Calculated properties

Within r2SCAN, an O atom (bonded to 3 In; 3.43 Å from the defect) at an O vacancy holding one H (charge -1; as H on metal; the missing O was bonded to 3 In; nearest metals In at 2.0 Å, In at 2.2 Å, In at 2.3 Å, Ga at 3.2 Å and Zn at 3.6 Å) in a-InGaZnO₄ at a low density of 4.75 g/cm³ (remark: not checked against measurements; a learned potential made the glass; it may ionize in a larger cell; metals trap two of the electrons, and in HSE06 such forms are almost never as stable as charge +1; without the cell's charged background, about 0.2 eV higher per unit of positive charge; with the core hole its sign may differ) is found to have an O 1s binding energy shift without final-state effects, relative to the O average in the defect-free film of -0.33 eV and an initial-state chemical shift of the O 1s XPS binding energy from the same atom's defect-free value of -0.20 eV.